| Crystal | Functional | Result |
|---|---|---|
| F-43m ScAuSn(110) grown on F-43m Li2AgSb(110) | r2SCAN+rVV10 with HSE06 band edges | barrier height for holes going from ScAuSn to Li2AgSb -0.0581 eV; barrier height for electrons going from Li2AgSb to ScAuSn -0.568 eV |
| P63/mmc MoTe2(0001) grown on Pnma PbBr2(001) | r2SCAN+rVV10 with HSE06 band edges | barrier height for holes going from MoTe2 to PbBr2 1.76 eV; barrier height for electrons going from PbBr2 to MoTe2 -0.545 eV |
| F-43m BeSe(110) grown on F-43m LuNiSb(110) | r2SCAN+rVV10 with HSE06 band edges | barrier height for holes going from BeSe to LuNiSb -1.66 eV; barrier height for electrons going from LuNiSb to BeSe 1.33 eV |
| Pm-3m CsPbCl3(110) grown on Pnma CsPbBr3(010) | r2SCAN+rVV10 with HSE06 band edges | barrier height for holes going from CsPbCl3 to CsPbBr3 0.206 eV; barrier height for electrons going from CsPbBr3 to CsPbCl3 0.0908 eV |